With DFT-r2SCAN, we obtain for Mg4SSe2Te [No. 121] a modulus of rigidity (Hill average) of 17.56 GPa, a Hill Young's modulus EH of 47.08 GPa, an elastic constant C11 of 62.65 GPa, an elastic constant C12 of 42.56 GPa and an elastic constant C13 of 42.58 GPa. With PET-OMAD-S (machine-learned potential), we obtain for Lu4SnTe4 [No. 12] a modulus of rigidity (Hill average) of 12.14 GPa, a Hill Young's modulus EH of 31.70 GPa, a Poisson's ratio (Voigt–Reuss–Hill average) of 0.305, a longitudinal wave speed cL in a polycrystal of 2.315 km/s, an aggregate shear-wave velocity VS of 1.225 km/s and a Debye temperature derived from elastic moduli of 130.8 K. Calculations on Ta5Cr2 [C2/m] with MACE-MPA-0 (machine-learned potential) yield a modulus of rigidity (Hill average) of 78.31 GPa, a Hill Young's modulus EH of 211.1 GPa, a Poisson's ratio (Voigt–Reuss–Hill average) of 0.348, a longitudinal wave speed cL in a polycrystal of 4.779 km/s, an aggregate shear-wave velocity VS of 2.307 km/s and a Debye temperature derived from elastic moduli of 304.7 K. With MACE-MPA-0 (machine-learned potential), we obtain for LuTaSe4 [No. 13] a modulus of rigidity (Hill average) of 12.96 GPa, a Hill Young's modulus EH of 35.95 GPa, a Poisson's ratio (Voigt–Reuss–Hill average) of 0.387, a longitudinal wave speed cL in a polycrystal of 3.032 km/s, an aggregate shear-wave velocity VS of 1.303 km/s and a Debye temperature derived from elastic moduli of 151.2 K. With MACE-MPA-0 (machine-learned potential), we obtain for MoP2 [No. 12] a modulus of rigidity (Hill average) of 88.65 GPa, a Hill Young's modulus EH of 225.9 GPa, a total-energy difference E − E_Cmc21 of 70.00 meV/atom, a Poisson's ratio (Voigt–Reuss–Hill average) of 0.274, a longitudinal wave speed cL in a polycrystal of 6.947 km/s and an aggregate shear-wave velocity VS of 3.876 km/s. With PET-OMat-S (machine-learned potential), we obtain for Ni3Zn2PtCu9 [Cm] a modulus of rigidity (Hill average) of 52.57 GPa, a Hill Young's modulus EH of 141.5 GPa, a Poisson's ratio (Voigt–Reuss–Hill average) of 0.346, a longitudinal wave speed cL in a polycrystal of 4.772 km/s, an aggregate shear-wave velocity VS of 2.317 km/s and a Debye temperature derived from elastic moduli of 337.3 K. With MACE-MPA-0 (machine-learned potential), we obtain for Cd4SnS5 [No. 166] a modulus of rigidity (Hill average) of 26.77 GPa, a Hill Young's modulus EH of 70.97 GPa, an elastic constant C11 of 99.72 GPa, an elastic constant C12 of 49.77 GPa, an elastic constant C13 of 51.88 GPa and an elastic constant C33 of 104.2 GPa. Calculations on Cu3ClI2 [No. 44] with PET-MAD-S 1.6 (machine-learned potential) yield a modulus of rigidity (Hill average) of 13.40 GPa, a Hill Young's modulus EH of 36.85 GPa, a Poisson's ratio (Voigt–Reuss–Hill average) of 0.375, a longitudinal wave speed cL in a polycrystal of 3.511 km/s, an aggregate shear-wave velocity VS of 1.569 km/s and a Debye temperature derived from elastic moduli of 181.7 K. Calculations on TlErS2 [P63/mmc] with PET-OMat-S (machine-learned potential) yield a modulus of rigidity (Hill average) of 24.10 GPa, a Hill Young's modulus EH of 61.63 GPa, an elastic constant C11 of 83.49 GPa, an elastic constant C12 of 28.03 GPa, an elastic constant C13 of 28.01 GPa and an elastic constant C33 of 82.00 GPa. With PET-OMat-S (machine-learned potential), we obtain for FeCo4Al5 [P4/mmm] a modulus of rigidity (Hill average) of 107.4 GPa, a Hill Young's modulus EH of 267.6 GPa, an elastic constant C11 of 268.9 GPa, an elastic constant C12 of 135.1 GPa, an elastic constant C13 of 122.4 GPa and an elastic constant C33 of 280.8 GPa. Calculations on WRu5 [No. 189] with MACE-MPA-0 (machine-learned potential) yield a modulus of rigidity (Hill average) of 174.7 GPa, a Hill Young's modulus EH of 452.1 GPa, an elastic constant C11 of 613.0 GPa, an elastic constant C12 of 241.6 GPa, an elastic constant C13 of 231.0 GPa and an elastic constant C33 of 662.5 GPa. Calculations on MgCdIn4Se8 [No. 160] with PET-OMat-S (machine-learned potential) yield a modulus of rigidity (Hill average) of 13.96 GPa, a Hill Young's modulus EH of 38.23 GPa, an elastic constant C11 of 79.83 GPa, an elastic constant C12 of 38.38 GPa, an elastic constant C13 of 30.81 GPa and an elastic constant C33 of 79.29 GPa. Calculations on Ni7Pd2 [No. 162] with MACE-MPA-0 (machine-learned potential) yield a modulus of rigidity (Hill average) of 80.45 GPa, a Hill Young's modulus EH of 212.0 GPa, an elastic constant C11 of 321.9 GPa, an elastic constant C12 of 146.0 GPa, an elastic constant C13 of 115.6 GPa and an elastic constant C33 of 344.9 GPa. Calculations on V2Co3 [No. 63] with PET-OMat-S (machine-learned potential) yield a modulus of rigidity (Hill average) of 56.28 GPa, a Hill Young's modulus EH of 154.0 GPa, a Poisson's ratio (Voigt–Reuss–Hill average) of 0.368, a longitudinal wave speed cL in a polycrystal of 5.806 km/s, an aggregate shear-wave velocity VS of 2.650 km/s and a Debye temperature derived from elastic moduli of 393.4 K. Calculations on Ir7Sn [No. 225] with DFT-PBEsol yield a modulus of rigidity (Hill average) of 183.0 GPa, a Hill Young's modulus EH of 465.0 GPa, an elastic constant C11 of 533.5 GPa, an elastic constant C12 of 239.2 GPa, a Poisson's ratio (Voigt–Reuss–Hill average) of 0.270 and a longitudinal wave speed cL in a polycrystal of 5.287 km/s. Calculations on Zn2Hg2SSe3 [No. 160] with Stillinger-Weber (force field) yield a modulus of rigidity (Hill average) of 25.30 GPa, a Hill Young's modulus EH of 67.22 GPa, an elastic constant C11 of 101.1 GPa, an elastic constant C12 of 48.71 GPa, an elastic constant C13 of 45.23 GPa and an elastic constant C33 of 108.5 GPa. Calculations on CdGaPSe [No. 160] with DFT-PBEsol yield a modulus of rigidity (Hill average) of 29.77 GPa, a Hill Young's modulus EH of 77.48 GPa, an elastic constant C11 of 104.9 GPa, an elastic constant C12 of 39.59 GPa and an elastic constant C13 of 40.79 GPa. With MACE-MPA-0 (machine-learned potential), we obtain for MoV2C [No. 63] a modulus of rigidity (Hill average) of 81.79 GPa, a Hill Young's modulus EH of 221.3 GPa, a Poisson's ratio (Voigt–Reuss–Hill average) of 0.353, a longitudinal wave speed cL in a polycrystal of 6.871 km/s, an aggregate shear-wave velocity VS of 3.275 km/s and a Debye temperature derived from elastic moduli of 486.9 K. Calculations on Ta5W2 [No. 139] with PET-OMAD-S (machine-learned potential) yield a modulus of rigidity (Hill average) of 52.35 GPa, a Hill Young's modulus EH of 144.7 GPa, an elastic constant C11 of 279.4 GPa, an elastic constant C12 of 178.8 GPa, an elastic constant C13 of 162.9 GPa and an elastic constant C33 of 265.1 GPa. With SevenNet-0 (machine-learned potential), we obtain for TiPdGe [No. 187] a modulus of rigidity (Hill average) of 36.84 GPa, a Hill Young's modulus EH of 101.3 GPa, a total-energy difference E − E_Pnma of 54.68 meV/atom, a Poisson's ratio (Voigt–Reuss–Hill average) of 0.375, a longitudinal wave speed cL in a polycrystal of 4.737 km/s and an aggregate shear-wave velocity VS of 2.119 km/s. Calculations on LuOH [No. 166] with MACE-MPA-0 (machine-learned potential) yield a modulus of rigidity (Hill average) of 65.32 GPa, a Hill Young's modulus EH of 164.4 GPa, an elastic constant C11 of 224.0 GPa, an elastic constant C12 of 98.69 GPa, an elastic constant C13 of 52.27 GPa and an elastic constant C33 of 181.6 GPa. With PET-OMat-S (machine-learned potential), we obtain for Ti3Mo3CN2 [No. 157] a modulus of rigidity (Hill average) of 97.19 GPa, a Hill Young's modulus EH of 253.6 GPa, an elastic constant C11 of 401.8 GPa, an elastic constant C12 of 108.9 GPa, an elastic constant C13 of 137.3 GPa and an elastic constant C33 of 375.7 GPa. With EAM (force field), we obtain for PdNi4 [No. 12] a modulus of rigidity (Hill average) of 62.18 GPa, a Hill Young's modulus EH of 165.2 GPa, a Poisson's ratio (Voigt–Reuss–Hill average) of 0.328, a longitudinal wave speed cL in a polycrystal of 5.032 km/s, an aggregate shear-wave velocity VS of 2.544 km/s and a Debye temperature derived from elastic moduli of 373.0 K. With MACE-MPA-0 (machine-learned potential), we obtain for WIr2Co [No. 139] a modulus of rigidity (Hill average) of 180.9 GPa, a Hill Young's modulus EH of 457.5 GPa, a total-energy difference E − E_Cmcm of 46.09 meV/atom, a Poisson's ratio (Voigt–Reuss–Hill average) of 0.264, a longitudinal wave speed cL in a polycrystal of 5.506 km/s and an aggregate shear-wave velocity VS of 3.116 km/s.